Computed values

Sn(NH2)Cl3 + NH3 → Sn(NH2)2Cl2 + HCl (gas-phase protonolysis) by CCSD(T)//ωB97X-D3(BJ) -> enthalpy of reaction at 298 K 64.2 kJ mol⁻¹